We ran r2SCAN+rVV10 on silicon-doped tetragonal ZrO2 (P42/nmc) with 6.25% of cation sites taken by Si and 3.12% of O sites empty without charge compensation (stress-free, one quasi-random Zr30Si2O62 cell) and found that its mean net Bader charge of Si is 3.30 e, its mean net Bader charge of Zr is 2.62 e and its mean net Bader charge of O is -1.37 e.